{"formula": "Mg₂SnGeO₆", "sg": "#146", "case": "[11̄00], [0001] shear strain component = +6.75%", "xc": "HSE06@PBE", "calculated E_gap [eV]": 5.15}
{"formula": "W₂SSe₃", "sg": "#156", "case": "-1.5% axial strain along [11̄00] at fixed cross-section", "xc": "GW (G₀W₀@PBE)", "calculated E_g (direct) [eV]": 1.875}
{"formula": "Ga3In2P5", "sg": "R3m", "xc": "HSE03", "calculated E_gap [eV]": 1.32, "expt.": "Ga0.6In0.4P (alloy, F-43m): optical gap = 1.85 eV (continuous film 3-3.5 nm thick on GaP(111), ion-implanted and annealed, light absorption edge extrapolation)"}
{"formula": "LiBeBi", "sg": "P4/nmm", "xc": "GGA-PBE", "harmonic mean of the directional hole effective masses [m₀]": 0.157}
{"formula": "CuCrSnS₄", "sg": "#74", "xc": "GGA-PBEsol", "distance from chromium to the furthest atom in its first coordination sphere [angstrom]": 2.411}
{"formula": "TiNbSe₄", "sg": "#187", "xc": "SevenNet-0 (machine-learned potential)", "remark": "doubtful: it includes the strain energy of another functional's geometry", "formation energy [eV per atom]": -0.96}
{"formula": "WMoO₆", "sg": "#90", "xc": "MACE-MPA-0 (machine-learned potential)", "lowest zone-centre optic mode frequency (negative when imaginary) [cm^-1]": -186.6}
{"formula": "HfTiO₄", "sg": "#119", "xc": "r²SCAN", "calculated E_g (direct) [eV]": 3.031}
{"formula": "InGaSe2", "case": "sheet", "xc": "LDA", "remark": "doubtful", "conduction band minimum below the vacuum level [eV]": 4.25}
{"formula": "B₃InN₂As₂", "sg": "#156", "xc": "GFN1-xTB (tight binding)", "lowest zone-centre optic mode frequency (negative when imaginary) [cm^-1]": -85.63}
{"formula": "RePt9", "sg": "P-6m2", "case": "at 3 GPa", "xc": "LDA", "N(E) within ~0.2 eV of E_F [states/eV per atom]": 1.468}
{"formula": "TiTaAl6", "sg": "Cmmm", "case": "-3% biaxial strain in the (001) plane", "xc": "PW91", "N(E) within ~0.2 eV of E_F [states/eV per atom]": 0.299}